DFT results

B2GP-PLYP-D3(BJ)//ωB97X-D3(BJ) predicts that dissociative electron attachment to gas-phase CF$_{2}$BrI yielding CFBrI⁻ + F (remark: not checked against measurements) has a thermochemical threshold E$_{th}$(0 K) of 2.33 eV. r2SCAN-D4//ωB97X-D3(BJ) predicts that the gas-phase dissociative electron attachment e⁻ + GeEt3Cl → GeEt3⁻ + Cl (remark: not checked against measurements) has a thermochemical threshold E$_{th}$(0 K) of 3.23 eV. CCSD(T)//ωB97X-D3(BJ) predicts that W–F bond scission on electron attachment to gas-phase WF giving W⁻ and neutral F (remark: not checked against measurements) has a thermochemical threshold E$_{th}$(0 K) of 4.24 eV. B2GP-PLYP-D3(BJ)//ωB97X-D3(BJ) gives the gas-phase ion-pair formation e⁻ + IrCp(C2Me2) → Ir(C2Me2)⁺ + Cp⁻ + e⁻ (C2Me2: 2-butyne) (remark: not checked against measurements; a ground state's spin is unsure) a thermochemical threshold E$_{th}$(0 K) of 9.99 eV. ωB97M-V//ωB97X-D3(BJ) gives the gas-phase ion-pair formation e⁻ + InMe(iBu) → In(iBu)⁺ + CH3⁻ + e⁻ (remark: not checked against measurements) a thermochemical threshold E$_{th}$(0 K) of 7.95 eV. ωB97M-V//ωB97X-D3(BJ) predicts that the gas-phase dissociative ionization e⁻ + Si(CH2Ph)Cl3 → SiCl3 + CH2Ph⁺ + 2 e⁻ (remark: not checked against measurements) has a thermochemical threshold E$_{th}$(0 K) of 10.71 eV. PBE0-D3(BJ)//ωB97X-D3(BJ) predicts that the gas-phase dissociative ionization e⁻ + Ti(NEt2) → Ti⁺ + NEt2 + 2 e⁻ (remark: not checked against measurements; a ground state's spin is unsure) has a thermochemical threshold E$_{th}$(0 K) of 9.50 eV. CCSD(T)//ωB97X-D3(BJ) gives the gas-phase ion-pair formation e⁻ + ZrI2 → ZrI⁺ + I⁻ + e⁻ (remark: not checked against measurements) a thermochemical threshold E$_{th}$(0 K) of 7.40 eV. CCSD(T)//ωB97X-D3(BJ) predicts that the gas-phase dissociative electron attachment e⁻ + Hacnac → CH3NHC(CH)CH3 + CH3CO⁻ (parent molecule: 4-methylamino-3-penten-2-one) (remark: not checked against measurements) has a thermochemical threshold E$_{th}$(0 K) of 4.13 eV. r2SCAN-D4//ωB97X-D3(BJ) gives the gas-phase dissociative ionization e⁻ + InMe(hfac) → In(hfac)⁺ + CH3 + 2 e⁻ (hfac: hexafluoroacetylacetonato) (remark: not checked against measurements) a thermochemical threshold E$_{th}$(0 K) of 9.65 eV. ωB97M-V//ωB97X-D3(BJ) predicts that the dissociation of an isolated TiClI molecule into TiI and Cl⁻ upon capture of a free electron (remark: not checked against measurements) has a thermochemical threshold E$_{th}$(0 K) of 1.42 eV. r2SCAN-D4//ωB97X-D3(BJ) predicts that dissociative electron capture by GaCl$_{2}$(NH$_{2}$) in the gas phase giving GaCl$_{2}$ + NH$_{2}$⁻ (remark: not checked against measurements) has a thermochemical threshold E$_{th}$(0 K) of 2.93 eV.